Simulation summary

We ran PBEsol0 on Bi6Se2S4Te3 (Cm) (remark: doubtful: it includes the strain energy of another functional's geometry) and found that its energy of mixing ΔE_mix (reference states: Bi2Se2Te and Bi2S2Te, both in space group R-3m) is 0.620 meV per atom.